Crystal & Symmetry & System & Method & Remark & Formation energy [eV/atom] \\
\hline
TiNiGe & P4/nmm & - & RPBE & doubtful: it includes the strain energy of another functional's geometry & -0.59 \\
ordered NbS$_{1.5}$Se$_{0.5}$ & - & 2D slab & PET-OMat-S (machine-learned potential) & - & -0.98 \\